Calculated properties

Formula, Symmetry, Method, Result
vanadium(V) oxide (V2O5), P21/c, r²SCAN+rVV10, average volume of vanadium atoms by Bader partitioning 7.7 Å3; average volume of oxygen atoms by Bader partitioning 16.5 Å3
YFe2B2, P-1, r2SCAN meta-GGA, average volume of yttrium atoms by Bader partitioning 14.5 Å3; average volume of iron atoms by Bader partitioning 12.7 Å3; average volume of boron atoms by Bader partitioning 11.2 Å3
YZrCu, Cmcm, r2SCAN meta-GGA, average volume of yttrium atoms by Bader partitioning 17.3 Å3; average volume of zirconium atoms by Bader partitioning 22.9 Å3; average volume of copper atoms by Bader partitioning 25.2 Å3
Nb8Ni2PdSb4, I-42m, r2SCAN meta-GGA, average volume of niobium atoms by Bader partitioning 15.9 Å3; average volume of nickel atoms by Bader partitioning 13.8 Å3; average volume of palladium atoms by Bader partitioning 20.2 Å3; average volume of antimony atoms by Bader partitioning 24.2 Å3
LaMg6In4, P-6m2, r2SCAN meta-GGA, average volume of lanthanum atoms by Bader partitioning 29.1 Å3; average volume of magnesium atoms by Bader partitioning 8.5 Å3; average volume of indium atoms by Bader partitioning 47.8 Å3
arsenic (As), P-3m1, r²SCAN+rVV10, average volume of arsenic atoms by Bader partitioning 25.3 Å3
C2H6N8O3Pb, P21/c, r²SCAN+rVV10, average volume of lead atoms by Bader partitioning 23.2 Å3; average volume of carbon atoms by Bader partitioning 6.5 Å3; average volume of oxygen atoms by Bader partitioning 18.6 Å3; average volume of nitrogen atoms by Bader partitioning 12.8 Å3; average volume of hydrogen atoms by Bader partitioning 1.9 Å3
La5IrSi2, Pnma, r2SCAN meta-GGA, average volume of lanthanum atoms by Bader partitioning 25.4 Å3; average volume of iridium atoms by Bader partitioning 33.9 Å3; average volume of silicon atoms by Bader partitioning 35.5 Å3
SrCuSn3, I4mm, r2SCAN meta-GGA, average volume of strontium atoms by Bader partitioning 21.0 Å3; average volume of copper atoms by Bader partitioning 18.5 Å3; average volume of tin atoms by Bader partitioning 30.0 Å3
Ba2Ag2F7, C2/m, r2SCAN meta-GGA, average volume of silver atoms by Bader partitioning 17.7 Å3; average volume of barium atoms by Bader partitioning 24.5 Å3; average volume of fluorine atoms by Bader partitioning 14.8 Å3
Rb2HgB9Se9, P-1, r2SCAN meta-GGA, average volume of rubidium atoms by Bader partitioning 31.6 Å3; average volume of mercury atoms by Bader partitioning 29.1 Å3; average volume of boron atoms by Bader partitioning 7.4 Å3; average volume of selenium atoms by Bader partitioning 37.6 Å3
Ba4AuZn3, Pmm2, r2SCAN meta-GGA, average volume of barium atoms by Bader partitioning 34.5 Å3; average volume of gold atoms by Bader partitioning 39.6 Å3; average volume of zinc atoms by Bader partitioning 33.2 Å3
KPuMo2O8, P-3m1, r²SCAN+U, average volume of potassium atoms by Bader partitioning 20.1 Å3; average volume of plutonium atoms by Bader partitioning 19.5 Å3; average volume of molybdenum atoms by Bader partitioning 11.3 Å3; average volume of oxygen atoms by Bader partitioning 19.6 Å3
Zr3Ni2RuGa3, P-62m, r2SCAN meta-GGA, average volume of zirconium atoms by Bader partitioning 13.9 Å3; average volume of nickel atoms by Bader partitioning 17.2 Å3; average volume of ruthenium atoms by Bader partitioning 19.3 Å3; average volume of gallium atoms by Bader partitioning 16.2 Å3
ZrRhPdPt, Pmmm, r2SCAN meta-GGA, average volume of zirconium atoms by Bader partitioning 11.9 Å3; average volume of rhodium atoms by Bader partitioning 16.4 Å3; average volume of palladium atoms by Bader partitioning 15.9 Å3; average volume of platinum atoms by Bader partitioning 18.8 Å3
RaCdP2O7, P-1, r2SCAN meta-GGA, average volume of radium atoms by Bader partitioning 27.3 Å3; average volume of cadmium atoms by Bader partitioning 14.8 Å3; average volume of phosphorus atoms by Bader partitioning 2.8 Å3; average volume of oxygen atoms by Bader partitioning 15.3 Å3
C10H8F3NO, P-1, r²SCAN+rVV10, average volume of carbon atoms by Bader partitioning 8.8 Å3; average volume of hydrogen atoms by Bader partitioning 6.2 Å3; average volume of oxygen atoms by Bader partitioning 17.6 Å3; average volume of nitrogen atoms by Bader partitioning 11.2 Å3; average volume of fluorine atoms by Bader partitioning 14.9 Å3
ordered Mg3In0.75Al0.25, P4/mmm, r2SCAN meta-GGA, average volume of magnesium atoms by Bader partitioning 10.6 Å3; average volume of indium atoms by Bader partitioning 55.2 Å3; average volume of aluminum atoms by Bader partitioning 56.6 Å3
IrPdGa2, P4/mmm, r2SCAN meta-GGA, average volume of iridium atoms by Bader partitioning 18.1 Å3; average volume of palladium atoms by Bader partitioning 16.6 Å3; average volume of gallium atoms by Bader partitioning 11.1 Å3
CsHo3Te5, Pnma, r²SCAN+rVV10, average volume of cesium atoms by Bader partitioning 40.8 Å3; average volume of holmium atoms by Bader partitioning 17.3 Å3; average volume of tellurium atoms by Bader partitioning 46.7 Å3
skutterudite NiSb3, -, r2SCAN meta-GGA, average volume of nickel atoms by Bader partitioning 14.2 Å3; average volume of antimony atoms by Bader partitioning 27.4 Å3
Y3Pd2Au, P4/mmm, r2SCAN meta-GGA, average volume of yttrium atoms by Bader partitioning 15.6 Å3; average volume of palladium atoms by Bader partitioning 27.7 Å3; average volume of gold atoms by Bader partitioning 29.8 Å3
Cs2CrH4F10, P21/c, r²SCAN+U, average volume of cesium atoms by Bader partitioning 34.7 Å3; average volume of chromium atoms by Bader partitioning 6.3 Å3; average volume of hydrogen atoms by Bader partitioning 1.0 Å3; average volume of fluorine atoms by Bader partitioning 16.5 Å3
La7Ru2Ag2, Imm2, r2SCAN meta-GGA, average volume of lanthanum atoms by Bader partitioning 27.9 Å3; average volume of ruthenium atoms by Bader partitioning 31.0 Å3; average volume of silver atoms by Bader partitioning 34.0 Å3